Computed values

crystal & space group & case & method & remark & result \\
\hline
AgCu₅ & R32 & constrained to the RhCu₅ lattice & DFT (PBEsol) & - & ab-plane electron-phonon resistivity at room temperature 2.380 uOhm cm; ρph(300 K) along c 2.643 uOhm cm; electron-phonon coupling constant λ 0.155; electron mean free path (EMFP) at room temperature 33.05 nm \\
K₃Zn₂F₇ & I4/mmm & (100) plane strained biaxially by +1.6% & optB88-vdW & - & E_strain 2.865 meV atom⁻¹; mean in-plane stress (negative in compression) 1.759 GPa \\
LiAg2NbS4 & P-42m & - & PET-OMat-S (machine-learned potential) & - & G_VRH 16.65 GPa; Hill-averaged Young's modulus 39.77 GPa; elastic tensor component C11 60.34 GPa; elastic tensor component C12 6.44 GPa; elastic tensor component C13 6.73 GPa; elastic tensor component C33 38.49 GPa \\
AlB₃P₂As₂ & Cmm2 & constrained to the AlB₃P₂Sb₂ lattice & HSE06 hybrid DFT & without LO-TO splitting & highest Γ-point phonon frequency 618 cm-1 \\
NaCaLaBr₆ & P3 & - & WC & - & calculated band gap 3.19 eV \\
HfTiSe4 & P2/m & at 4 GPa & r²SCAN+D3(BJ) & - & electronic density of states near the Fermi level (within about 0.2 eV) 0.157 states/eV per atom \\
Li₂GeS₃ & Imm2 & - & HSE06 hybrid DFT & - & calculated direct band gap 2.379 eV \\
InAl₂NAs₂ & Imm2 & - & DFT (PBEsol) & - & electronic density of states near the Fermi level (within about 0.2 eV) 0.015 states/eV per atom \\
TiMo3Si2C6 & P3m1 & -1.5% uniaxial strain along [0001] & MACE-MPA-0 (machine-learned potential) & without LO-TO splitting & highest Γ-point phonon frequency 659 cm-1 \\
Ga₂CO & P-4m2 & constrained to the Al₂CO lattice & r2SCAN meta-GGA & - & calculated direct band gap 1.466 eV \\
ordered Al₀.₅Ga₁.₅Se₃ & P1 & - & B3LYP & - & lowest optical phonon frequency at Γ (imaginary shown as negative) 53.63 cm-1 \\
Sc3TiSn2N2 & P3m1 & - & MACE-MPA-0 (machine-learned potential) & without LO-TO splitting & highest Γ-point phonon frequency 440 cm-1 \\
AgSnGaF₆ & P312 & - & HSE06+BSE & - & binding energy Eb of the lowest-energy direct exciton 1.700 eV; index of refraction at 589 nm (excitons included) 1.795 \\
InGaAl2N4 & R-3m & - & DFT (PBEsol) & - & calculated direct band gap 2.434 eV \\
LaCoSi & P4/nmm & - & DFT (PBEsol) & - & total magnetic moment per atom 0.08 μB/atom \\
PbZnO₂ & Pnma & P = 8 GPa & DFT (PBEsol) & - & average volume per atom 13.0 A^3/atom \\